Computed values

Within LAK on r²SCAN geometries, an In atom (bonded to 6 O; 3.67 Å from the defect) at interstitial H (charge +1; as a hydroxyl; nearest metals Zn at 2.4 Å, Zn at 2.4 Å, Ga at 2.7 Å, In at 2.9 Å and Zn at 3.4 Å) in reduced-density amorphous InGaZnO4 (ρ = 4.75 g cm⁻³) (remark: such values missed their lab check, which had only other elements; a learned potential made the glass) is found to have a ¹¹⁵In C_Q of -250 MHz.
Within r²SCAN+rVV10, the etch step (*O)3SiF + HF(g) → (*O)2SiF2 + *OH (HF breaking the Si-O back bond) on a-SiO2 with a free-OH surface coverage of 1.4 groups/nm² (at the Si that starts bonded to F at 1.58, O at 1.62, O at 1.64 and O at 1.66 Å, whose 1.66 Å bond breaks, 1.45 nm² cell) (remark: one patch of a glass that a learned potential made; one site of one small amorphous model; the surface is metastable, as it has a lower form) is found to have a slab valence band maximum (VBM) including surface states, relative to vacuum, before reaction of -8.06 eV, a vacuum-referenced lowest unoccupied eigenvalue of the slab prior to the step of -2.29 eV and a difference in outward supercell dipole between the transition state and the starting surface (TS minus surface) of 0.00 e Å.
Within a mean-field microkinetic model on optB88-vdW//rev-vdW-DF2 (worse than guessing on published processes), thermal ALD of Mo on Mo(321) from Mo(CH2CHCH2)Cp(CO)2, then O2 (doses: 10 Pa for 2 s then 100 Pa for 10 s, with 5 s purges) (remark: this model missed its lab check; every site acts as a step edge in the model; the precursor already loosens a ligand as it lands; the model has no sink for the precursor's carbon, so any that stays limits growth; saturation is unsure, as dense layers rebuild the surface; no growth of Mo, with solid MoO2 favoured; that may be false, as this functional puts deposition too far uphill) is found to have a net areal density of Mo atoms added per cycle at 100 °C of 0.00 atoms/nm².
thermal ALD of Ru on Ru(0001) from RuF5, then N2H4 (doses: 10 Pa for 2 s then 100 Pa for 10 s, with 5 s purges) was studied in a mean-field microkinetic model on optB88-vdW//rev-vdW-DF2 (worse than guessing on published processes) (remark: this model missed its lab check; self-limited growth; the outcome rests on a by-product's vapour pressure, which is very unsure), where its net areal density of Ru atoms added per cycle at 200 °C equals 0.79 atoms/nm².
a 2-atom Al cluster on bare monoclinic HfO2(-111) (lowest form found, unreacted with the surface) was studied in r²SCAN+rVV10 (remark: this method missed its lab check; rests on an intact structure that is metastable against reacting with the surface), where its −E_form per atom of the adsorbed cluster, relative to isolated adatoms (positive = stable) equals 0.11 eV and its energy required to detach a single atom from the cluster onto the bare surface as an isolated adatom equals 0.22 eV.
The band of the Si-Cl stretch of Cl bonded to Si (2 modes per cell) at the reacting site after the step SiH2Cl2(g) → SiH2Cl* + Cl* (at the two atoms of one dimer (bare Si and bare Ge)) on otherwise H-covered Si(001)-2×1 (2.4 nm² cell) was studied in r²SCAN+rVV10 (remark: the product may have lower forms), where its intensity-weighted mean harmonic frequency equals 542 1/cm and its harmonic vibrational frequency upon H-to-D isotopic substitution equals 529 1/cm.
Cl-covered Cu(110) at a coverage of 5.6 Cl atoms/nm², starting from the clean surface (0.72 nm² cell) was studied in r²SCAN+rVV10, where its mean Bader charge before modification of surface Cu bonded to 1 Cl of the added atoms equals 0.00 e, its average Bader charge on surface Cu atoms with 1 added Cl, after surface modification equals 0.23 e, its dbb(Cu–Cu), mean over intact back bonds, before modification, surface Cu bonded to 1 added Cl equals 2.474 Å and its mean d(Cu–Cu) of intact back bonds, post-modification, surface Cu with 1 added Cl equals 2.507 Å.